Task: estimate the DFT (r2SCAN) result for Sr2CaIrSe6 (space group #14).
Answer: formation energy -1.22 eV/atom

Q: What does rSCAN give for Y6C2N (space group #12) (remark: doubtful: it includes the strain energy of another functional's geometry)?
A: The formation energy is -0.75 eV/atom.